Task: estimate the PET-OMat-S (machine-learned potential) result for a (010)-oriented surface of Cd2BeSeTe2 (Imm2, no. 44) (film thickness 6.4 Å).
Answer: surface energy 0.27 J/m²

Task: estimate the AM05 result for a (001)-oriented surface of Ni2Mn3 (P4/mmm, no. 123) (film thickness 7.6 Å) (remark: doubtful: it includes the strain energy of another functional's geometry).
Answer: surface energy 3.04 J/m²

Q: What does DFT (LDA) give for a (001)-oriented surface of RhNaF6 (Fm-3m, no. 225) (film thickness 4.2 Å) (remark: doubtful: it includes the strain energy of another functional's geometry)?
A: The surface energy is 0.23 J/m².

Task: estimate the PET-OMat-S (machine-learned potential) result for a (101)-oriented surface of MoTi4 (I4/m, no. 87) (film thickness 8.7 Å).
Answer: surface energy 2.04 J/m²

Task: estimate the SevenNet-l3i5 (machine-learned potential) result for a (110)-oriented surface of Ni2Sc3Mg (P4/mmm, no. 123) (film thickness 8.9 Å).
Answer: surface energy 0.79 J/m²

Task: estimate the r2SCAN+SOC result for the (010) surface of AuAl (Pnma) (8.8 Å film).
Answer: surface energy 1.25 J/m²

Q: What does DFT (r2SCAN) give for a (010)-oriented surface of ordered Na0.8Li0.2I (Immm, no. 71) (film thickness 12.7 Å)?
A: The surface energy is 0.12 J/m².

Q: What does DFT (LDA) give for the (100) surface of Mn2Zr2CGe2 (I4/mmm) (9.5 Å film) (remark: doubtful: it includes the strain energy of another functional's geometry)?
A: The surface energy is 2.42 J/m².

Q: What does r2SCAN+SOC give for a (010)-oriented surface of ruthenium monoboride (Immm, no. 71) (film thickness 4.9 Å)?
A: The surface energy is 3.23 J/m².

Task: estimate the DFT (r2SCAN) result for the (100) surface of CaMgCu (Pbcm) (5.7 Å film).
Answer: surface energy 0.69 J/m²

Task: estimate the PET-MAD-S 1.6 (machine-learned potential) result for a (11-20)-oriented surface of GaB2P2Sb (P3m1, no. 156) (film thickness 9.0 Å).
Answer: surface energy 0.90 J/m²

Task: estimate the HISS result for a (110)-oriented surface of TlFrCl3 (Fm-3m, no. 225) (film thickness 15.6 Å) (remark: doubtful: it includes the strain energy of another functional's geometry).
Answer: surface energy 0.11 J/m²

Task: estimate the hybrid DFT (HSE06) result for the (010) surface of Sr2Ga2Al (C2/m) (6.9 Å film) (remark: doubtful: it includes the strain energy of another functional's geometry).
Answer: surface energy 0.79 J/m²

Q: What does DFT-PBEsol give for the (010) surface of Y3CoTe (P21/m) (5.8 Å film)?
A: The surface energy is 1.10 J/m².

Q: What does MACE-MPA-0 (machine-learned potential) give for a (100)-oriented surface of MoV5 (C2/m, no. 12) (film thickness 11.0 Å)?
A: The surface energy is 2.82 J/m².

Q: What does hybrid DFT (HSE06) give for a (10-10)-oriented surface of Rh3MgCa2 (P63/mmc, no. 194) (film thickness 4.7 Å) (remark: doubtful: it includes the strain energy of another functional's geometry)?
A: The surface energy is 1.14 J/m².